Computed values

With r2SCAN, we obtain for a Pt substitutional on Hf in ZrHfO₄ (Pc, #7) (polar orthorhombic phase, Hf and Zr in alternate (001) planes, charge -2) a Bader charge of O (mean over 3 atoms 2.0 Å from the defect's centre) of -1.19 e, a Bader charge of O (one atom 2.1 Å from the defect's centre) of -1.22 e, a Bader charge of Zr (one atom 2.9 Å from the defect's centre) of 2.63 e, a Bader charge of O (mean over 2 atoms 2.9 Å from the defect's centre) of -1.29 e, a Bader charge of Zr (one atom 3.0 Å from the defect's centre) of 2.64 e and a Bader charge of O (one atom 3.0 Å from the defect's centre) of -1.28 e.

With r²SCAN on r²SCAN+rVV10 geometries, we obtain for an O atom (bonded to C, and to Ga of the surface; accepting an H bond from O) of intact adsorbed acetylacetone (enol) on clean (110) surface of GaAs (coverage 0.74 per nm²) (remark: less sure, as electrons probably drifted into a level that the hole pulls down) a Bader charge of O (with the core hole, counting its charge) of -0.77 e and an adsorbate's gain of Bader electrons with the core hole (which overstates the charge transfer) of 0.22.

With r²SCAN on r²SCAN+rVV10 geometries, we obtain for a surface O atom (bonded to 3 Hf, and to Zr of the adsorbate; 1.3 Å below the adsorbate-free surface's top heavy atom) beside reacted ZrCl4 (split into Cl3Zr (on Hf and O) and Cl (on Hf)) on hydroxyl-covered monoclinic HfO₂(1̄11) with OH densities of 2.3 nm⁻² (terminal) and 2.3 nm⁻² (bridging) (coverage 0.76 per nm²) (remark: other products may be lower) a Bader charge of O (ground state) of -1.36 e and a Bader charge of O (with the core hole, counting its charge) of -0.84 e.

Calculations on a Ge–Si defect pair (Ge_Al–Si_Al) in sapphire (Al₂O₃) (charge -2, atom: O with 1 Si at 1.63 Å and 2 Al at 1.84 to 1.86 Å, 1.6 Å from the defect) with r2SCAN yield a Bader charge of O (ground state) of -1.67 e and a change in the Bader charge of O (from the perfect crystal) of 0.01 e.

With r2SCAN, we obtain for a Hf–O defect pair (Hf_Si–Oᵢ) in α-quartz SiO₂ (charge 0) a Bader charge of O (one atom 1.0 Å from the defect's centre) of -0.65 e, a Bader charge of O (one atom 1.6 Å from the defect's centre) of -0.87 e, a Bader charge of O (one atom 2.2 Å from the defect's centre) of -1.42 e, a Bader charge of Si (one atom 2.6 Å from the defect's centre) of 3.23 e, a Bader charge of O (mean over 2 atoms 2.6 Å from the defect's centre) of -1.44 e and a Bader charge of O (mean over 2 atoms 2.9 Å from the defect's centre) of -1.61 e.

With r2SCAN, we obtain for an Al–vacancy defect pair (Al_Ga–V_Zn) in ZnGaInO₄ (P2/m, #10) (Ga and Zn ordered in rows, charge -2) a Bader charge of O (one atom 1.1 Å from the defect's centre) of -1.43 e, a Bader charge of O (mean over 2 atoms 2.5 Å from the defect's centre) of -1.42 e, a Bader charge of Zn (one atom 2.5 Å from the defect's centre) of 1.34 e, a Bader charge of O (one atom 2.6 Å from the defect's centre) of -1.22 e, a Bader charge of O (one atom 2.7 Å from the defect's centre, the lower in value of 2 sorts there) of -1.37 e and a Bader charge of O (one atom 2.7 Å from the defect's centre, the higher in value of 2 sorts there) of -1.27 e.

With r²SCAN on r²SCAN+rVV10 geometries, we obtain for an O atom (in HO2; bonded to O, and to 2 Ru of the surface) of reacted O2 (turned into HO2 (with H from the slab, on Ru)) on H-covered Ru(0001) (θ = 1 ML, fcc sites) (coverage 0.99 per nm²) (remark: other products may be lower) a Bader charge of O (ground state) of -0.47 e, a Bader charge of O (with the core hole, counting its charge) of -0.39 e and an adsorbate's gain of Bader electrons with the core hole (which overstates the charge transfer) of 0.90.

With r2SCAN, we obtain for C on O's site next to Cl on O's site in monoclinic ZrO2 (P21/c) (charge -1, on the O site with 4 Zr at 2.15 to 2.27 Å and the O site with 3 Zr at 2.05 to 2.16 Å) a Bader charge of O (one atom 4.0 Å from the defect's centre) of -1.35 e, a Bader charge of O (one atom 5.2 Å from the defect's centre) of -1.30 e and a Bader charge of Zr (one atom 5.6 Å from the defect's centre) of 2.65 e.

With r²SCAN on r²SCAN+rVV10 geometries, we obtain for an O atom (in CH3O3S; bonded to S, and to 2 La of the surface; accepting an H bond from O) of the adsorbed product of the step OH* + MeSO3H → O3SMe* + H2O on hydroxyl-covered hexagonal La₂O₃(0001) bearing 10.0 OH groups per square nanometer (coverage 0.83 per nm²) (remark: one of several forms of this termination; the surface is metastable, as it has a lower form; the product may have lower forms; a little less sure, as it converged slowly) a Bader charge of O (with the core hole, counting its charge) of -0.81 e and an adsorbate's gain of Bader electrons with the core hole (which overstates the charge transfer) of 0.13.

Calculations on a Rh substitutional on In in c-In₂O₃ (charge 0, on the In site with 6 O at 2.18 Å, atom: O with 1 Rh at 2.08 Å and 3 In at 2.16 to 2.22 Å, 2.1 Å from the defect) with r2SCAN yield a Bader charge of O (ground state) of -1.18 e and a change in the Bader charge of O (from the perfect crystal) of 0.11 e.

With r2SCAN, we obtain for O trapped at a vacancy of Si in IrSi (Pnma) (O next to 2 Si and 1 Ir) a Bader charge of O of -1.40 e and a Bader volume of O of 11.1 Å³.

With r²SCAN on r²SCAN+rVV10 geometries, we obtain for an O atom (in ClMoO2; bonded to Mo; one of 2 alike) of the adsorbed product of the step Si-H* + MoO2Cl2 → Si-MoO2Cl* + HCl on H-terminated Si(111) (one H per top-layer Si atom) (coverage 0.87 per nm²) (remark: the product may have lower forms) a Bader charge of O (ground state) of -0.80 e.